Within transition-state theory on HSE06-D3(BJ)//r²SCAN+rVV10 (no better than guessing on published processes), the initial uptake of tetrakis(dimethylamido)hafnium after the inhibitor butylphosphonic acid (100 Pa; a layer with a one-molecule gap in each cell wherever it stays) on Cu2O(100) with 5.6 bridging OH per nm² (a model of copper's native oxide) versus amorphous HfO2 with 6.7 OH per nm² (precursor at 10 Pa) (remark: r2SCAN+rVV10 missed its lab check on sticking probabilities; first steps on ideal surfaces, not a film's selectivity; one patch of a glass that a learned potential made; this approach missed its lab check on selectivity; uptake on HfO2 may be too high; uptake on oxidised Cu is rough) is found to have an orders of magnitude in uptake-rate ratio, oxidized Cu over HfO2, at 150 °C of -35.8.